DFT results

TiSi4C5 (I-4m2, #119) | DFT (PBEsol) (remark: doubtful) | effective mass of electrons: 1.43 m₀
strontium hydride fluoride (F-43m, #216), +1.5% biaxial strain parallel to (001), zero out-of-plane strain | DFT (PBEsol) | mean nearest-neighbor separation: 2.524 angstrom | d_min(Sr–first shell): 2.524 angstrom | d_max from Sr to its first coordination shell: 2.524 angstrom
indium aluminum gallium phosphide In3AlGa2P6 (P31m, #157) | DFT (PBEsol) | mean atomic volume: 22.7 Å³ per atom
K4Na4SiGe3As8 (C2, #5), biaxially strained by -2.4% in the (001) plane | PBEsol+D3 | calculated lowest direct bandgap: 0.730 eV